Computed values

| Compound | Symmetry | Method | Result |
|---|---|---|---|
| Sc5Ni4Si6 | Immm | DFT (r2SCAN) | EFG tensor eigenvalue V$_{zz}$ for Ni 3.57 ×10²¹ V/m²; asymmetry parameter η of the Ni EFG tensor 0.48; magnitude of C$_Q$(Ni) 14.0 MHz; highest Ni NQR frequency 7.25 MHz |
| CrRh4IrGa2 | P4/mmm | DFT (r2SCAN) | EFG tensor eigenvalue V$_{zz}$ for Cr -1.67 ×10²¹ V/m²; asymmetry parameter η of the Cr EFG tensor 0.00; magnitude of C$_Q$(Cr) 6.05 MHz; highest Cr NQR frequency 3.02 MHz; EFG tensor eigenvalue V$_{zz}$ for Rh 3.55 ×10²¹ V/m²; asymmetry parameter η of the Rh EFG tensor 0.97 |
| NaTlHfF6 | P-31c | DFT (r2SCAN) | EFG tensor eigenvalue V$_{zz}$ for Hf 5.30 ×10²¹ V/m²; asymmetry parameter η of the Hf EFG tensor 0.00; magnitude of C$_Q$(Hf) 432 MHz; highest Hf NQR frequency 92.5 MHz; EFG tensor eigenvalue V$_{zz}$ for F 2.84 ×10²¹ V/m²; asymmetry parameter η of the F EFG tensor 0.22 |
| CeCoSnH2 | P63/mmc | DFT (r2SCAN) | EFG tensor eigenvalue V$_{zz}$ for Co 0.33 ×10²¹ V/m²; asymmetry parameter η of the Co EFG tensor 0.91; magnitude of C$_Q$(Co) 3.37 MHz; highest Co NQR frequency 0.658 MHz; EFG tensor eigenvalue V$_{zz}$ for Sn 24.5 ×10²¹ V/m²; asymmetry parameter η of the Sn EFG tensor 0.01 |
| NaBiWO$_4$(SeO$_4$) | I$\bar{4}$ | DFT (r2SCAN) | EFG tensor eigenvalue V$_{zz}$ for Na 0.047 ×10²¹ V/m²; asymmetry parameter η of the Na EFG tensor 0.00; magnitude of C$_Q$(Na) 0.119 MHz; highest Na NQR frequency 0.060 MHz; EFG tensor eigenvalue V$_{zz}$ for Bi -14.3 ×10²¹ V/m²; asymmetry parameter η of the Bi EFG tensor 0.00 |
| Ba$_6$AgAu$_2$ | Pnnm | DFT (r2SCAN) | EFG tensor eigenvalue V$_{zz}$ for Ag 1.85 ×10²¹ V/m²; asymmetry parameter η of the Ag EFG tensor 0.82 |
| Cs$_2$La$_2$CeO$_6$ | C2/m | DFT (r2SCAN) | EFG tensor eigenvalue V$_{zz}$ for Cs -15.9 ×10²¹ V/m²; asymmetry parameter η of the Cs EFG tensor 0.00; magnitude of C$_Q$(Cs) 1.32 MHz; highest Cs NQR frequency 0.283 MHz; EFG tensor eigenvalue V$_{zz}$ for La 24.6 ×10²¹ V/m²; asymmetry parameter η of the La EFG tensor 0.06 |
| Ca$_8$NiAu$_2$ | C2/m | DFT (r2SCAN) | EFG tensor eigenvalue V$_{zz}$ for Ni -1.99 ×10²¹ V/m²; asymmetry parameter η of the Ni EFG tensor 0.14; magnitude of C$_Q$(Ni) 7.79 MHz; highest Ni NQR frequency 3.91 MHz |
| TlCdHfF7 | Cmcm | DFT (r2SCAN) | EFG tensor eigenvalue V$_{zz}$ for Tl -6.35 ×10²¹ V/m²; asymmetry parameter η of the Tl EFG tensor 0.68; EFG tensor eigenvalue V$_{zz}$ for Cd 4.10 ×10²¹ V/m²; asymmetry parameter η of the Cd EFG tensor 0.98; EFG tensor eigenvalue V$_{zz}$ for Hf -5.01 ×10²¹ V/m²; asymmetry parameter η of the Hf EFG tensor 0.19 |
| La4MgGa3 | P4/mmm | DFT (r2SCAN) | EFG tensor eigenvalue V$_{zz}$ for La 2.94 ×10²¹ V/m²; asymmetry parameter η of the La EFG tensor 0.79; magnitude of C$_Q$(La) 14.6 MHz; highest La NQR frequency 2.93 MHz; EFG tensor eigenvalue V$_{zz}$ for Mg 0.15 ×10²¹ V/m²; asymmetry parameter η of the Mg EFG tensor 0.00 |
| La2In2Ge | Cmcm | DFT (r2SCAN) | EFG tensor eigenvalue V$_{zz}$ for Ge -6.08 ×10²¹ V/m²; asymmetry parameter η of the Ge EFG tensor 0.37; magnitude of C$_Q$(Ge) 28.8 MHz; highest Ge NQR frequency 4.75 MHz |
| NbV$_3$Ga$_2$ | C2/m | DFT (r2SCAN) | EFG tensor eigenvalue V$_{zz}$ for Nb 7.74 ×10²¹ V/m²; asymmetry parameter η of the Nb EFG tensor 0.69; magnitude of C$_Q$(Nb) 59.9 MHz; highest Nb NQR frequency 9.59 MHz |